## ScAsSe (#62)
r²SCAN results
n-type DOS effective mass: 0.50 mₑ
CB effective density of states at 300 K: 8.9e+18 cm⁻³
E$_{CB2}$ − E$_{CB1}$: 0.63 eV
hole effective mass: 0.40 mₑ
valence-band density-of-states effective mass: 1.0 mₑ
hole effective density of states (Nv) at 300 K: 2.5e+19 cm⁻³

## AlCu$_2$BSe$_4$ (#82)
r²SCAN results
n-type DOS effective mass: 0.18 mₑ
CB effective density of states at 300 K: 1.9e+18 cm⁻³
E$_{CB2}$ − E$_{CB1}$: 0.05 eV
hole effective mass: 0.88 mₑ
valence-band density-of-states effective mass: 1.0 mₑ
hole effective density of states (Nv) at 300 K: 2.6e+19 cm⁻³

## Sn$_2$RhCoTi$_2$Li$_2$ (#115)
r²SCAN results
n-type DOS effective mass: 3.8 mₑ
CB effective density of states at 300 K: 1.8e+20 cm⁻³
E$_{CB2}$ − E$_{CB1}$: 0.22 eV
hole effective mass: 1.7 mₑ
valence-band density-of-states effective mass: 3.0 mₑ
hole effective density of states (Nv) at 300 K: 1.3e+20 cm⁻³

## C$_6$H$_7$ClO$_3$ (#62)
r²SCAN+rVV10 results
n-type DOS effective mass: 7.9 mₑ
CB effective density of states at 300 K: 5.6e+20 cm⁻³
E$_{CB2}$ − E$_{CB1}$: 0.00 eV
hole effective mass: 11 mₑ
valence-band density-of-states effective mass: 13 mₑ
hole effective density of states (Nv) at 300 K: 1.1e+21 cm⁻³